Simulation summary

1. CuRu₂(P₂O₇)₂ (P1̄), at 600 kelvin: r2SCAN lattice thermal conductivity along the a axis 2.4 W/(m K), lattice thermal conductivity along [010] 2.4 W/(m K), κ_lat (c axis) 1.8 W/(m K)
2. ZnSnSbAs (I2₁2₁2₁), at 300 kelvin: r2SCAN+rVV10 lattice thermal conductivity (kL) 11 W/(m K), lattice contribution to thermal conductivity in the isotopically pure limit 12 W/(m K), polycrystalline lattice thermal conductivity (100 nm grain size) 4.9 W/(m K), lattice thermal diffusivity 8.0 mm²/s, isochoric heat capacity Cv 1.42 MJ/(m³ K), heat-capacity-weighted relative anharmonic linewidth (% of phonon frequency) 1.0